Simulation summary

Compound & Symmetry & Case & Theory & Remark & Result \\
\hline
CsRbMg$_{2}$Bi$_{2}$ & P4mm, tetragonal & neutral V$_{Bi}$ defect (site 1 of 2), 24-atom cell, from the pure elements & PBEsol+D3(BJ) & doubtful: it includes the strain energy of another functional's geometry & E$_{f}$ 3.03 eV \\
Ta$_{6}$NbN$_{7}$ & Pm, monoclinic & W$_{Ta}$ defect (site 2 of 3), 1 in 12 & HSE06 hybrid DFT & - & energy of substitution 2.13 eV \\
ilmenite-type NaMnCl$_{3}$ (10$\bar{1}$1) surface & - & 21.6 Å film & DFT (PBEsol) & - & E$_{surf}$ 0.25 J/m2 \\
hexagonal LiO & P6$_{3}$/mmc, hexagonal & Ge$_{O}$ defect, 1 in 16 & DFT (PBEsol) & - & mean dopant–nearest-neighbour distance 1.753 Å; ΔV$_{atom}$/V$_{atom}$ 24.71 % \\
LiCdI3 & C2/m & sheet, 1 layer & DFT-LDA & - & computed direct band gap 2.865 eV \\
SrCaAg & I4mm, tetragonal & - & r2SCAN+rVV10 & - & average DOS within approximately ±0.2 eV of the Fermi level 0.817 states/eV per atom; mean Fermi velocity ⟨v$_{F}$⟩ 4.434 10⁵ m/s \\
ZrMo$_{2}$B$_{4}$ (1 0 0) surface & Immm, orthorhombic & 7.8 Å film & DFT (PBEsol) & - & average DOS within approximately ±0.2 eV of the Fermi level 0.466 states/eV per atom \\
Ta$_{2}$Ni$_{3}$Al (10$\bar{1}$0) surface & P6$_{3}$/mmc, hexagonal & 4.2 Å film & DFT-LDA & doubtful: the result may owe much to the strain of another method's geometry & average DOS within approximately ±0.2 eV of the Fermi level 1.178 states/eV per atom \\
Cs$_{2}$MnBr$_{6}$ & - & thin (111)-oriented layer, about 12 Å thick (on the ordered crystal's own axes) & r2SCAN meta-GGA & - & ionization energy 6.18 eV \\
Pd$_{2}$GeSi & P4mm, tetragonal & Ag$_{Pd}$ defect (10-fold site), 1 in 16 & r2SCAN meta-GGA & - & lattice parameter along the a axis 3.449 Å; unit cell dimension c 5.076 Å; average distance from the dopant site to its 10 nearest neighbors 2.768 Å; ΔV$_{atom}$/V$_{atom}$ 0.931 % \\
La$_{4}$Te$_{3}$S$_{5}$ & P2, monoclinic & - & r2SCAN meta-GGA & - & atomic volume 26.7 Å³/atom \\
KPbP (11$\bar{2}$0) surface & P6$_{3}$mc, hexagonal & 6.2 Å film & SevenNet-l3i5 (machine-learned potential) & - & E$_{surf}$ 0.30 J/m2 \\
Cd2Zn2Se3Te & R3m & (11-20) surface, 4.2 Å film & HSE06 hybrid DFT & - & average distance from each atom to its closest neighbor 2.486 Å; height difference between the highest and lowest nuclei in the film 2.669 Å; minimum nearest-neighbour distance 2.384 Å \\
La$_{8}$Bi$_{2}$As$_{3}$PTe$_{2}$ & C2/m, monoclinic & - & r2SCAN+SOC & doubtful: it includes the strain energy of another functional's geometry & enthalpy of mixing ΔH$_{mix}$ from the P2/m end members La$_{4}$BiAs$_{2}$Te and La$_{4}$BiP$_{2}$Te 0.452 meV atom⁻¹ \\
Mg$_{5}$Sc$_{3}$ & Cmmm, orthorhombic & neutral V$_{Sc}$ defect (8-fold site), 32-atom cell & v2-sregTM & - & average DOS within approximately ±0.4 eV of the Fermi level 0.895 states/eV per atom \\
Ni$_{2}$Al & Pnma, orthorhombic & - & r2SCAN meta-GGA & - & lattice parameter along the a axis 4.932 Å; b lattice parameter 3.732 Å; unit cell dimension c 7.314 Å; crystallographic density D$_{x}$ 7.124 g/cc; average distance from each atom to its closest neighbor 2.414 Å; average distance from Ni to its 12 nearest neighbors 2.524 Å \\